DFT results

Formula & Case & Method & Remark & log10(net TOF / s⁻¹) at 150 °C, without competing reactions & log10(net TOF / s⁻¹) at 250 °C, without competing reactions & log10(net TOF / s⁻¹) at 350 °C, without competing reactions \\
\hline
methyl-terminated amorphous SiO$_2$ with residual OH (2.8 Si-CH$_3$ and 1.4 OH per nm²), a model of SiOCH & reaction [C4H10O3Si]H* + Ru(EtCp)2 → [C4H10O3Si]Ru(EtCp)* + EtCpH (Ru(EtCp)2 = bis(ethylcyclopentadienyl)ruthenium) at a full inhibitor layer of butyltrihydroxysilane (bound by Si(nBu)(OH)3 → SiC4H11O3* + H*; 2.8 per nm²), less one molecule per cell,, A = 1.45 nm², P = 10 Pa & transition-state theory on r2SCAN+rVV10 & not checked against measurements; an unconfirmed saddle; one patch of a glass that a learned potential made; the separated products may be too high; the slab may have a lower form; with estimated vibrations & -15.3 & -11.6 & -9.1 \\